Simulation summary

LiCoPdF6 in P4_2nm by r2SCAN => largest local moment 3.00 μ_B, μ_0M_s 0.00 T
SrGdNiO4 in I4mm by r2SCAN (remark: the magnetic order is undecided) => largest local moment 6.86 μ_B, μ_0M_s 1.09 T, Fermi-level spin polarization magnitude 100 %, E(lowest non-FM order) − E(FM) 1 meV per magnetic atom
Li2ZrV2O5 in C2/c by r2SCAN => largest local moment 1.98 μ_B, μ_0M_s 0.00 T, E(lowest non-FM order) − E(FM) -297.3 meV per magnetic atom
Ac2NiFeO6 in C2/m by r²SCAN+U => largest local moment 3.73 μ_B, μ_0M_s 0.57 T, Fermi-level spin polarization magnitude 100 %, E(lowest non-FM order) − E(FM) 32 meV per magnetic atom
Ba4CeMn3O12 in R-3m by PBE => largest local moment 2.29 μ_B, μ_0M_s 0.00 T, E(lowest non-FM order) − E(FM) -74 meV per magnetic atom
HfMn4P2 in P42/mnm by r2SCAN => largest local moment 2.28 μ_B, μ_0M_s 0.00 T, Fermi-level spin polarization magnitude 0.0 %, E(lowest non-FM order) − E(FM) -97 meV per magnetic atom
AgBa2TaO6 in Fm-3m by r2SCAN => largest local moment 0.64 μ_B, μ_0M_s 0.00 T, E(lowest non-FM order) − E(FM) -113 meV per magnetic atom
Ti2MnCo5B2 in P4/mbm by PBE => largest local moment 3.01 μ_B, μ_0M_s 0.56 T, Fermi-level spin polarization magnitude 4 %, E(lowest non-FM order) − E(FM) 8 meV per magnetic atom